Computed values

Calculations on Ba2TcSi7O18 (P312) with the spin-polarised Bethe-Salpeter equation (on G0W0's levels from HSE06) yield an energy of the lowest d-d exciton by the Bethe-Salpeter equation of 3.57 eV.